DFT results

## gaseous Zr(OMe)4(NHMe2), name: (dimethylamine)tetramethoxozirconium
ωB97M-V without VV10//ωB97X-D3(BJ) results
remark: not checked against measurements
mean static electronic polarizability ⟨α⟩: 21.9 Å^3

## gaseous MnCp(CO)2(PF3), name: dicarbonyl(cyclopentadienyl)(trifluorophosphine)manganese
ωB97M-V without VV10//ωB97X-D3(BJ) results
remark: not checked against measurements
mean static electronic polarizability ⟨α⟩: 18.9 Å^3

## gaseous MgCp(SiMe3), name: (cyclopentadienyl)(trimethylsilyl)magnesium
ωB97M-V without VV10//ωB97X-D3(BJ) results
remark: not checked against measurements
mean static electronic polarizability ⟨α⟩: 22.4 Å^3

## gaseous VCp(OH), name: (cyclopentadienyl)(hydroxo)vanadium
ωB97M-V without VV10//ωB97X-D3(BJ) results
remark: not checked against measurements
mean static electronic polarizability ⟨α⟩: 12.7 Å^3